α-cristobalite SiO2(101) with 4.9 single silanols per nm², band of the bend of SH bonded to Hf (mixed with the torsion of OH bonded to Si; one mode per cell) at the reacting site after the step O-HfBr3* + H2S → O-HfBr2(SH)* + HBr (earlier: HfBr4 binds at O-H and loses Br as HBr), 1.6 nm² cell by rev-vdW-DF2 (remark: such values missed their lab check in r2SCAN+rVV10; the product may have lower forms) → vibrational frequency in the harmonic approximation 598 cm⁻¹